Calculations on iridarsenite (IrAs2) (P21/c) with r2SCAN meta-GGA yield an E$_{coh}$ of 4.83 eV per atom.
In experiments on NbN (Fm-3m), the cohesive energy is 7.405 eV per atom (NaCl type). Calculations on rock salt NbN (r²SCAN-relaxed geometry) with RPA yield an E$_{coh}$ of 6.92 eV per atom.
Calculations on cubic CsPbCl$_3$ (Pm$\bar{3}$m) with r2SCAN meta-GGA yield an E$_{coh}$ of 3.25 eV per atom.
Calculations on C15 HfCo2 (Fd-3m) with r²SCAN+rVV10 yield an E$_{coh}$ of 5.84 eV per atom.
With r2SCAN meta-GGA, we obtain for MnPSe$_3$ (R$\bar{3}$) an E$_{coh}$ of 3.36 eV per atom.
When InF3 (R-3c) is measured, the cohesive energy is 4.31 eV per atom (heats of formation). Calculations on InF$_3$ (R$\bar{3}$c) (r²SCAN-relaxed geometry) with diffusion Monte Carlo yield an E$_{coh}$ of 4.11 eV per atom.
Calculations on Pd$_2$ZrGa (Fm$\bar{3}$m) (r²SCAN-relaxed geometry) with RPA yield an E$_{coh}$ of 4.73 eV per atom.
With r²SCAN+rVV10, we obtain for BiMnO3 (C2/c) an E$_{coh}$ of 4.66 eV per atom.
Calculations on double perovskite Ba$_2$NiWO$_6$ with r2SCAN meta-GGA yield an E$_{coh}$ of 5.98 eV per atom.
In the lab, SnO2 (P42/mnm) shows a cohesive energy of 330 kcal/mol (rutile). Calculations on rutile SnO$_2$ (r²SCAN-relaxed geometry) with diffusion Monte Carlo yield an E$_{coh}$ of 5.01 eV per atom.
Calculations on CePt (Cmcm) with r²SCAN+rVV10 yield an E$_{coh}$ of 6.38 eV per atom.
Calculations on demicheleite-(Br) (BiSBr) (Pnma) with r2SCAN meta-GGA yield an E$_{coh}$ of 2.83 eV per atom.